First-principles data

amorphous Al2O3 film surface with an areal OH density of 7.2/nm², reaction O-H* + BuCHCH2 → O-(BuCHCH2·H)* (BuCHCH2 = 1-hexene), simulation cell cross-section 1.11 nm² by optB88-vdW//r2SCAN+rVV10 (remark: r2SCAN+rVV10 missed its lab check on barriers; one patch of a glass that a learned potential made; the slab has a lower form) -> barrier height measured from the adsorbed state 1.49 eV, transition-state energy relative to the separated reactants 0.59 eV
amorphous oxide of In and Zn in the atomic ratio 1:2, O atom (neighbours Zn at 1.99 Å (which has 4 O), In at 2.14 Å (6 O), In at 2.17 Å (6 O), In at 2.17 Å (5 O)), melt-quench model no. 1, without defects by HSE06 ΔSCF on r2SCAN geometries (remark: not checked against measurements; a learned potential made the glass) -> core-electron binding energy shift ΔCEBE of O 1s from the O mean in the defect-free film 0.27 eV
Al(CH3)Cl2(ads) on Mo(321) by optB88-vdW//rev-vdW-DF2 (remark: the same calculation in rev-vdW-DF2 missed its lab check; some starts fell apart, so it may be short-lived) -> E_ads (negative if bound) -3.03 eV, formation energy relative to Al(s), CH4(g), HCl(g) and H2(g) -4.81 eV
gas-phase DEA channel GaCl(OH) + e⁻ → GaCl⁻ + OH by B2GP-PLYP-D3(BJ)//ωB97X-D3(BJ) (remark: not checked against measurements) -> reaction threshold energy from thermochemistry at 0 K 1.91 eV
S substituting for Co at the Σ9 (221)[1-10] symmetric tilt grain boundary in fluorite CoSi2, segregant areal density 2.36 nm^-2 by LAK + Landauer transport (remark: the same calculation in r2SCAN missed its lab check on pure metals' clean boundaries; the solute hardly binds there; the solute's site lies off the boundary plane; the solute changed the boundary's structure; may not be converged) -> change in specific resistance relative to the clean grain boundary 0.88 fΩ m², resistance–area product (RA) 2.94 fΩ m², average probability of electron reflection 70.3 %, areal Landauer conductance 0.2393 ×10¹⁵ S/m²
orthorhombic YSi (Cmcm, No. 63), off-center Cl on the Si site by RPBE + defect scattering theory (remark: not checked against measurements) -> direction-averaged residual resistivity per atomic percent in the dilute limit 36.8 μΩ cm per at.%
silanol-terminated SiO2 (α-cristobalite, (101) face) with 4.9 single ≡Si–OH sites per nm², surface O atom (bonded to Si, and to Hf of the adsorbate; 0.3 Å below the adsorbate-free surface's top heavy atom) beside the adsorbed product of the step O-Hf(NEt2)3* → O-HfH(NEt2)2* + EtN=CHMe (earlier: Hf(NEt2)4 binds at O-H and loses NEt2 as HNEt2), surface coverage 0.61 nm⁻² by r2SCAN on r2SCAN+rVV10 geometries (remark: the product may have lower forms) -> atoms-in-molecules (AIM) charge on O in the ground state -1.48 e, Bader charge on O in the core-hole state, including the charge of the hole -0.84 e
β-Ga2O3 (C2/m), vacancy of Ga, charge 0, spin 1/2, on the Ga site with 4 O at a mean 1.84 Å, about C1 symmetry, nucleus: O with 1 O at 1.31 Å and 1 Ga at 1.99 Å, 1.31 Å from the atom with the most spin by hybrid DFT (HSE06) (remark: this charge is never the stable one) -> ¹⁷O principal hyperfine coupling constant (smallest in magnitude) 26.6 MHz, intermediate-magnitude principal value of the ¹⁷O hyperfine tensor 31.8 MHz, largest-magnitude principal value of the ¹⁷O hyperfine tensor -173 MHz, core spin-polarisation contribution to A_iso(¹⁷O) 55.2 MHz